{"formula": "PdICl", "sg": "R3̄", "xc": "r2SCAN+rVV10", "ΔE_f [eV per atom]": -0.46}